Calculated properties

* Pt5InSi (space group P4/mmm), neutral Pt vacancy, site 1a at 0 0 0, Pt-rich: r²SCAN formation energy 0.59 eV
* Rb2Pt3S4 (space group Fmmm), V_S: r²SCAN+rVV10 with HSE06 band edges zero phonon line (electron capture at charge +1) 2.06 eV, relaxation energy (electron capture at charge +1) 0.18 eV, mean phonon energy (electron capture at charge +1) 16 meV, lower bound on the Huang Rhys factor (electron capture at charge +1) 11.2, classical barrier to nonradiative capture (electron capture at charge +1) 4.75 eV, emission peak if radiative (electron capture at charge +1) 1.87 eV
* scheelite-type YVO4, v_V, under the most favorable growth conditions for the defect: r²SCAN with HSE06 band edges (remark: further charges may be stable) formation energy with Fermi level in mid gap 5.99 eV
* Mg2HfO4 (space group C2/m), Mg_Hf: r²SCAN with HSE06 band edges (remark: further charges may be stable) unpaired electrons (charge -1) 1, unpaired electrons (charge -2) 0.00
* CsCdBr3 (space group P63/mmc), Li_Cd, under the most favorable growth conditions for the defect: r²SCAN+rVV10 with HSE06 band edges (remark: further charges may be stable) formation energy with Fermi level in mid gap 0.17 eV
* Sc6RhTe2 (space group P-62m), (10-10) facet, outermost layer Sc, subsurface Te: r²SCAN tensile surface stress averaged over directions -0.6 N/m
* Ba2MgMoO6 (space group Fm-3m), (100) facet, outermost layer half a plane of Ba, subsurface O: r²SCAN outer atoms move out from slab middle (Ba) -0.28 Å
* Y3AlO6 (space group Cmc21), (010) facet, outermost layer 2 O, subsurface O, from the bulk band edges: HSE ionization potential 7.97 eV
* KGeO(PO4) (space group Pna21), Ga on Ge's site, site 4a at 0.13 0.5 0.56, in the growth that favours it most: r²SCAN with HSE06 band edges formation energy with Fermi level at valence band top (charge +1) 0.58 eV, formation energy with Fermi level at valence band top (charge 0) 1.61 eV, formation energy with Fermi level at valence band top (charge -1) 3.11 eV
* Chevrel-phase SnMo6Se8, (10-11) facet, outermost layer Se, subsurface MoSe: r²SCAN work function 5.29 eV
* CoGa1−xZrx (x = 0.5) (space group Pm-3m), random alloy: r²SCAN formation energy -0.26 eV per atom
* Pd2P2O7 (space group C2/c), (100) facet, outermost layer half a plane of Pd, subsurface O, from the bulk band edges: r²SCAN ionization potential 6.46 eV
* bixbyite In2O3, (F_i–F_i) defect complex: HSE (remark: F_i–F_i(0) can rearrange into a lower defect; F_i–F_i can rearrange into a lower defect; F_i can rearrange into a lower defect) binding energy (positive if they attract) (between neutral defects) 0.12 eV
* SrSnTeO6 (space group P312), (2-1-12) facet, outermost layer O, subsurface O and SrSnTeO2: r²SCAN filled surface states above valence top 0.80 eV, empty surface states below conduction bottom 0.15 eV, tensile surface stress averaged over directions 0.8 N/m
* gamma-Ba4Ta2O9 (space group P63/m), V_O, Wyck. 6h, x/a = 0.47, y/b = 0.05, z/c = 0.25: r²SCAN with HSE06 band edges (remark: From another starting structure this defect rearranged the whole cell, so a lower form exists, its energies are upper limits, and its levels may be wrong) emission width at 300 K (hole capture at charge +1) 0.66 eV
* GeSb6Te10 (space group R-3m): r²SCAN+rVV10 volume 32.0 Å³ per atom
* NiAs-type MnSb (space group P63/mmc), (10-12) surface, ending in Sb over 2 Mn: r²SCAN moment within spheres of topmost atoms (Mn) 4.19 μB
* rhombohedral Ca3SiO5 (space group R3m), F_O, 3a site (0, 0, 0.94), most favorable growth conditions for the defect: r²SCAN with HSE06 band edges (remark: further charges may be stable; The perfect crystal gains by a distortion that a defect or a carrier set off in another calculation, so it is probably unstable at 0 K, and these numbers are for the undistorted form) formation energy with Fermi level in mid gap -1.14 eV
* sinoite (Si2N2O), (B_Si–F_O) defect complex: HSE (remark: the host may rearrange around F_O(0)) binding energy (positive if they attract) (between neutral defects) 6.22 eV
* Ag3Cu3P2S8 (space group P1), Cd_Ag, 1a site at (0.01, 0.47, 0.74): r²SCAN with HSE06 band edges (remark: further charges may be stable) transition level above valence band (+1/-1) 1.91 eV, transition level below conduction band (+1/-1) 0.42 eV
* NbSeCl3 (space group P2/c), H_i: r²SCAN+rVV10 with HSE06 band edges emission width at 300 K (electron capture at charge +1) 0.27 eV
* HfNb8 (space group C2/m), (203) surface, ending in HfNb8 over HfNb8: r²SCAN work function 4.54 eV
* AsTe (space group Fm-3m), (110) facet, outermost layer AsTe, subsurface AsTe: r²SCAN+rVV10 work function 4.50 eV
* Ag2W2O7 (space group P-1), Cr_W, 2i site at (0.23, 0.25, 0.72): r²SCAN with HSE06 band edges transition level above valence band (0/-1) 1.44 eV, transition level below conduction band (0/-1) 1.41 eV, transition level above valence band (-1/-2) 2.47 eV, transition level below conduction band (-1/-2) 0.38 eV